Simulation summary

Compound, Space group, System, Theory, Remark, Magnetic moment [μB/atom], measured
MnFeC₂O₆, R3̄, -, AM05+U, -, 0.9, -
CoAl2O4, Fd-3m, -, LDA, not the ground state, 0.4, -
Sr₃Mn₂O₈, R3̄m, -, r2SCAN, -, 0.3, -
SrTi₂HfO₆, Imm2, -, PBEsol, -, 0.2, -
σ-Ni₂P₂O₇, -, -2% biaxial strain in the (001) plane, PBEsol, not the ground state, 0.4, -
Li₂FeV₃O₈, Cmc2₁, -, PBE+U, -, 0.1, -
CoRhO₃, Cmcm, -, r2SCAN, -, 0.0, -
B2 PdMn, -, "+3% biaxial strain in the (110) plane, other dimensions held", LDA, -, 0.0, -
ordered HfW₀.₅Mo₀.₅O₄, Cmmm, -, PBEsol, -, 0.2, -
Hf2ZrVS8, P-3m1, -, HSE06, -, 0.1, -
PdFe2CoNi8, P4/mmm, -, PBE, -, 1.1, -
Ni2GeO4, Fd-3m, -1.6% biaxial strain in the (001) plane, PBEsol, -, 0.6, -
Fe₆PtGe, P4/mmm, -0.8% uniaxial strain along [001], PBE, -, 1.8, -
LaNiO3, R-3c, -, RPBE, -, 0.1, -
GaVCGe, P3m1, -, LDA, -, 0.2, -
Fe₃O₂F₄, Pmn2₁, -, PBE, not the ground state, 1.6, -
HfPtVTe₆, P3m1, -, optB88-vdW, -, 0.2, -
MnCoPd, P3m1, -, PBE, -, 1.9, -
Pb₂TiTaO₆, P4/mmm, +1.6% uniaxial strain along [110], LDA, doubtful, 0.0, -
Ba₂FeTaO₆, P4/mmm, -, r2SCAN, -, 0.5, -
CrSnTe₃, R3̄, -, TASK, -, 0.6, -
L12 Fe₃Pt, -, -, LAK, -, 2.4, "saturation moment per atom = 2.2 μB (Cu3Au (L1_2) type, ordered, extrapolated to 0 K, magnetization)"
LaMnGa2, P4/mmm, -2.4% biaxial strain in the (001) plane, r2SCAN, -, 0.9, -
MnTiO3, R3c, -1.5% biaxial strain in the (0001) plane, PBE, -, 0.0, -